Simulation summary

## monoclinic HfO2 in P21/c, Ru on Hf's site, charge -1, spin 1/2, about C1 symmetry, nucleus: O with 3 Hf at 2.13 to 2.23 Å and 1 Ru at 2.23 Å, 2.23 Å from the atom with the most spin
r²SCAN on HSE06 geometries results
nuclear quadrupole coupling constant of ¹⁷O: -1.94 MHz
atomic spin population (Voronoi partitioning): 0.013 electrons

## O vacancy near the amorphous La₂O₃/amorphous SiO₂ interface, 6.1 Å into the amorphous La2O3 from interface 1, total charge +1, reaction: H in the O vacancy → the vacancy + H on a nearby anion
r2SCAN results
remark: one path at one site in one model; a lower spin state wasn't relaxed; not checked against measurements
Ea,fwd: 2.31 eV
reverse activation energy: 0.53 eV
ΔE = E_final − E_initial: 1.78 eV